Simulation summary

[rev-vdW-DF2] loss of one F atom from adsorbed Zn(C₂H₅)F to the Mo(110) surface, leaving Zn(C₂H₅)* and F* (remark: this method missed its lab check; no saddle, as the path falls straight to the products; the top lies below the separated reactants or products): energy of the highest point on the proposed path relative to the adsorbed reactant = -0.07 eV, apparent activation energy along the proposed path, relative to the reactant in the gas phase = -1.89 eV
[DFT (r2SCAN)] monoclinic hafnium(IV) oxide, Tc on the Hf site, net spin 0 μB at charge +3 and 1 μB at charge +2 (remark: the host itself traps this carrier about as well; this method missed its lab check): (3+/2+) charge transition level above the VBM = 0.04 eV, (3+/2+) charge transition level below the CBM = 4.55 eV
[optB88-vdW//rev-vdW-DF2] cyclo[CCH₂CHCHCHCH₂CH₂CH]* on Si-terminated IrSi(011) (lattice axes b < a < c) (remark: the same calculation in rev-vdW-DF2 missed its lab check): formation energy referenced to gas-phase CH₄ and H₂ = 7.49 eV
[LAK on r2SCAN geometries] a-InGaZnO (In:Ga:Zn = 3:1:2), In atom (bonded to 4 O at 2.04 to 2.19 Å), melt-quench model no. 5, without defects (remark: such values missed their lab check, which had only other elements; a learned potential made the glass): ¹¹⁵In quadrupole coupling C_Q (eQV_zz/h) = 290 MHz
[ωB97M-V//ωB97X-D3(BJ)] gaseous Fe(allyl), name: (allyl)iron (remark: a ground state's spin is unsure): Fe 4s contribution to the orbital from which the electron is removed in vertical ionisation = 81 %, C 2p contribution to the orbital from which the electron is removed in vertical ionisation = 8 %, contribution from outside the free atoms' occupied shells to the orbital emptied by vertical ionisation = 8 %, RMS radius of the orbital vacated by vertical ionization = 1.9 Å
[transition-state theory on optB88-vdW//r2SCAN+rVV10] clean Cu(111), reaction Hf(NMe2)4 → C8H23HfN4* + H* (by C-H scission; Hf(NMe2)4 = tetrakis(dimethylamido)hafnium) at a full inhibitor layer of iodoethane (bound by EtI → C2H5* + I*; 2.7 per nm²), A = 1.48 nm², P = 10 Pa (remark: not checked against measurements; a product has no bond to the surface, and might desorb; assumes that the H is carried off; the inhibitors move aside, over an unknown barrier; with estimated vibrations): log10 of the net turnover frequency in s⁻¹ at 150 °C, neglecting competing reactions = -6.5, log10 of the net turnover frequency in s⁻¹ at 250 °C, neglecting competing reactions = -6.3, log10 of the net turnover frequency in s⁻¹ at 350 °C, neglecting competing reactions = -6.1
[transition-state theory on optB88-vdW//r2SCAN+rVV10] clean Ru(0001), reaction Ta(NMe2)5 → C10H29N5Ta* + H* (by C-H scission; Ta(NMe2)5 = pentakis(dimethylamido)tantalum) at a full inhibitor layer of bis(dimethylamino)dimethylsilane (bound by SiMe2(NMe2)2 → SiC6H17N2* + ½ H2; 1.9 per nm²), A = 1.57 nm², P = 10 Pa (remark: not checked against measurements; a product has no bond to the surface, and might desorb; an unconfirmed saddle; the inhibitors move aside, over an unknown barrier; with estimated vibrations): log10(k_−1/s⁻¹) for the reverse step at 250 °C = 7.0
[r2SCAN+rVV10] w-AlN:Gd with Gd at 8.33% of cation sites, (0001) film, -2% epitaxial strain, one Al₄₄Gd₄N₄₈ SQS supercell (remark: not checked against measurements): longitudinal sound velocity v33^D = 9.91 km s⁻¹